First-principles data

alpha-Al2O3 (R-3c), As on Al's site, charge -1, spin 1/2, about C3 symmetry, nucleus: Al with 6 O at 1.89 to 1.95 Å, 3.11 Å from the atom with the most spin by HSE06 hybrid DFT (remark: the isotropic part lacks core polarization) → isotropic ²⁷Al HFCC -2.01 MHz, b(²⁷Al) = (A∥ − A_iso)/2 0.58 MHz
lone antimony atom on a free-standing one-layer 1H-WS2 membrane with a top-side S vacancy dimer, adsorbed from above, 79-atom sheet supercell by HSE06+rVV10 on r2SCAN+rVV10 geometries → E_HOMO − E_vac (atom side) -6.04 eV, lowest unoccupied molecular orbital (LUMO) energy with respect to the vacuum on the atom's side of the sheet -5.35 eV
CH3N(CH3)CH2CN(CH)CH3 on Al/Co-terminated CoAl(110) by rev-vdW-DF2 (remark: this method missed its lab check) → formation energy (gas-phase references: CH4, NH3, H2) 5.54 eV
Ga2O3 in the amorphous state, Ga atom (neighbours O at 1.89, 1.92 and 2.01 Å; nearest metal Ga at 2.89 Å; 1.85 Å from the defect) with the most spin in its sphere at an O vacancy (charge +1; the missing O was bonded to 2 Ga; nearest metals Ga at 1.9 Å, Ga at 2.9 Å, Ga at 3.1 Å, Ga at 3.4 Å and Ga at 3.5 Å) by r2SCAN meta-GGA (remark: a learned potential made the glass; this form is never the stable one in HSE06) → local s spin magnetization inside the PAW sphere 0.242 electrons, p-electron spin moment of the atom within its PAW sphere 0.139 electrons, on-site d spin population (PAW sphere) -0.004 electrons
Si-CH3-terminated amorphous SiO2 (4.1 groups per nm²), reaction Hf(MeCp)2Me(OMe) → Hf(MeCp)2(OMe)* + Me* (opening one of the surface's Si-O bonds; Hf(MeCp)2Me(OMe) = methoxo(methyl)bis(methylcyclopentadienyl)hafnium), cell footprint 1.45 nm² by HSE06-D3(BJ)//r2SCAN+rVV10 (remark: not checked against measurements; may include the release of crowding strain; one patch of a glass that a learned potential made; the slab may have a lower form) → ΔE, separated reactants → adsorbed products, annealed surface -1.08 eV
amorphous In-Zn-O with In:Zn = 1:2, O atom (bonded to 1 In and 3 Zn; 3.29 Å from the defect) at interstitial H (charge -1; as a hydroxyl; nearest metals Zn at 2.5 Å, Zn at 2.5 Å, In at 2.5 Å, Zn at 2.6 Å and Zn at 2.8 Å) by HSE06 on r2SCAN geometries (remark: such values missed their lab check; a learned potential made the glass; metals trap two of the electrons, and in HSE06 such forms are almost never as stable as charge +1) → ¹⁷O C_Q 1.99 MHz
loss of one Cl ligand from Al(N(CH3)2)Cl2* to form Al(N(CH3)2)Cl* + Cl* on γ-TiAl(110) (Al-terminated) by harmonic transition-state theory on r2SCAN+rVV10//rev-vdW-DF2 (remark: the same calculation in rev-vdW-DF2 missed its lab check on barriers; the slab's lower magnetic state isn't used) → log10 k_fwd (s⁻¹) at 200 °C 9.5, log10 k_fwd (s⁻¹) at 300 °C 10.1, log10 k_fwd (s⁻¹) at 400 °C 10.5, lg(k_rev/s⁻¹) at 300 °C, site-normalised, unit coverages 11.6, log10 of the reactive sticking coefficient at 300 °C 0.0
ZnGaInO4 (P2/m), substitutional Al impurity at the Zn site next to a substitutional N impurity at the O site (Al_Zn–N_O), Ga and Zn ordered in rows, charge +1, spin 1/2, on the O site with 2 Ga and 2 Zn at a mean 2.03 Å, about Cs symmetry, nucleus: Al with 4 O at 1.79 to 2.22 Å and 1 N at 1.91 Å, part of the defect, 1.91 Å from the atom with the most spin by PBEsol on HSE06 geometries → ²⁷Al quadrupolar coupling constant 6.05 MHz, Voronoi spin population of the atom -0.004 electrons
amorphous In-Zn-O with In:Zn = 5:1, In atom (bonded to 5 O; 2.15 Å from the defect) at an O vacancy (charge +2; the missing O was bonded to 4 In; nearest metals In at 2.1 Å, In at 2.2 Å, In at 2.3 Å, In at 2.3 Å and In at 3.4 Å) by HSE06 on r2SCAN geometries (remark: such values missed their lab check, which had only other elements; a learned potential made the glass; includes a lasting rearrangement of the glass) → ¹¹⁵In NMR quadrupolar coupling parameter C_Q 256 MHz
Si2N2O (Cmc21), substitutional Sn impurity at the Si site (Sn_Si), most stable configuration of each charge state by r2SCAN meta-GGA (remark: not checked against measurements) → lowest principal elastic dipole moment at charge 0 (positive sign: defect expands the lattice) 6.8 eV, intermediate eigenvalue of the elastic dipole tensor in charge state 0 (positive for lattice expansion) 9.9 eV, largest eigenvalue of the defect force-dipole tensor at charge 0 (positive when the defect expands the lattice) 12.5 eV
a shorted capacitor of wurtzite Zn0.67Mg0.33O (0001) between Ti-ended TiN(111) electrodes, 8 cation planes thick, ordered alloy with zigzag chains of the rarer cation, rock-salt TiN strained to fit the film, single domain by PBEsol on r2SCAN+rVV10 geometries (remark: not checked against measurements; the electrode is strained by up to 6.1%; an interface reacted; carriers spilled into the film in r2SCAN+rVV10, so barriers and fields reflect a pinned band edge, not the interface) → electric field in the film perpendicular to the interfaces (positive in the polarisation direction) 6.9 MV/cm
an isolated pair of neutral Ag and Bi atoms, lowest electronic state found, the interaction energy over the bare nuclei's repulsion by scalar-relativistic r2SCAN (remark: not checked against measurements; lacks spin-orbit coupling, which matters here) → Coulomb screening function at an internuclear distance of 2 Å 9.02e-05, Coulomb screening function at an internuclear distance of 2.2 Å -8.22e-06, Coulomb screening function at an internuclear distance of 2.4 Å -5.46e-05
atomic I adsorbed on N-terminated ε-TaN(10-11) by r2SCAN+rVV10//rev-vdW-DF2 (remark: the same calculation in rev-vdW-DF2 missed its lab check) → binding energy to the surface (negative if bound) -3.98 eV, formation energy (reference species: HI(g), H2(g)) -2.89 eV
gaseous SiH3(CH2tBu) by PBE0-D3(BJ) → dipole moment of the molecule, μ 0.96 D, E_HOMO -8.37 eV, computed HOMO–LUMO gap 8.13 eV, E_ZPE 457.4 kJ/mol, S°_298 376 J/(mol K), harmonic wavenumber of the strongest infrared band 2210 1/cm
aqueous reaction HF + H16OSi10 (SMILES O[Si]12[SiH2][SiH]3[SiH2][SiH]([SiH2][SiH]([SiH2]3)[SiH2]1)[SiH2]2) → H17FOSi10 (SMILES O[Si]1(F)[SiH2][SiH]2[SiH2][SiH]([SiH3])[SiH2][SiH]([SiH2]2)[SiH2]1), undissociated species, c = 1 mol/L, pure H2O as implicit solvent only by ωB97M-V/SMD//B3LYP-D4 (remark: checked against only a few measurements; the continuum hydrates HF too weakly) → ΔG of reaction (25 °C) -91.9 kJ/mol, electronic reaction energy ΔE -122.4 kJ/mol
the gas-phase dissociative ionization e⁻ + GaMe2(CF3) → GaMe2 + CF3⁺ + 2 e⁻ by B2GP-PLYP-D3(BJ)//ωB97X-D3(BJ) (remark: not checked against measurements) → 0 K thermochemical limit for the reaction 12.33 eV